Formula; Case; Theory; Remark; Initial-state contribution to the Ge 2p XPS binding-energy shift from the pristine crystal, averaged over 3 atoms 2.4 Å from the defect centre [eV]; Initial-state contribution to the Ge 2p XPS binding-energy shift from the pristine crystal, averaged over 3 atoms 3.3 Å from the defect centre [eV]; Initial-state ΔEB(Ge 2p), defective minus perfect crystal, for a single atom 3.8 Å from the defect centre (lower signed value of 2 site types there) [eV]; Germanium 2p initial-state chemical shift in binding energy, referenced to the perfect lattice and averaged over the 3 atoms in the higher-valued of 2 distinct sets lying 3.8 Å from the centre of the defect [eV]; Ge 2p initial-state CLS (binding-energy scale, perfect-crystal reference) of one atom at a distance of 4.2 Å from the defect centre [eV]; Initial-state contribution to the Ge 2p XPS binding-energy shift from the pristine crystal, averaged over 3 atoms 5.0 Å from the defect centre [eV]
germanium (Ge); complex of indium at a substitutional site and interstitial lithium, expt. lattice, Q = 0; r2SCAN meta-GGA; "such values missed their lab check; one k-point can split like atoms by about 0.3 eV"; -0.32; 0.09; -0.42; 0.14; -0.05; -0.08